Simulation summary

crystal	space group	theory	remark	mixing enthalpy with respect to Immm CaMg5Ga2 and Immm CaMg5Al2 [meV atom⁻¹]
Ca2Mg10AlGa3	C2	HSE03	doubtful: the cell and its end members may not have kept one structure	3.558